{"formula": "quartz (silicon(IV) oxide)", "sg": "P3221", "case": "P–C complex (P(Si)–C(O)), charge 0, spin 1/2, about C1 symmetry, nucleus: O with 2 Si at 1.60 to 1.63 Å, 2.85 Å from the atom with the most spin", "xc": "r²SCAN on HSE06 geometries", "remark": "in a test radical the isotropic part was over 25% off the all-electron value", "isotropic ¹⁷O hyperfine coupling a [MHz]": -1.64, "axial ¹⁷O hyperfine coupling b (A∥ = a + 2b) [MHz]": -1.82}
{"formula": "monoclinic hafnium dioxide", "case": "substitutional Ni on the Hf site (Ni(Hf)), charge 0, spin 1, about C1 symmetry, nucleus: O with 3 Hf at 2.04 to 2.18 Å, 4.02 Å from the atom with the most spin", "xc": "DD-PBE0 on HSE06 geometries", "remark": "the ground state is unsure", "isotropic ¹⁷O hyperfine coupling a [MHz]": -4.91, "axial ¹⁷O hyperfine coupling b (A∥ = a + 2b) [MHz]": -4.15, "quadrupole coupling eQVzz/h of ¹⁷O [MHz]": 1.27, "net spin on the atom (in its Voronoi cell) [electrons]": 0.045}